Compound, System, Method, Remark, net magnetic moment (spin only) in charge state 0 [Bohr magnetons], "Length of the shortest bond formed by the C atom, with O, charge state 0 [Å]", IAO charge on the carbon atom (q = 0) [e]
substitutional C on the Si site near the SiO₂/4H-SiC(1-100) interface, "2.7 Å from interface 1 in a-SiO₂, coordinated by 4 O", HSE06, one site in one model, 0.00, 1.389, 0.81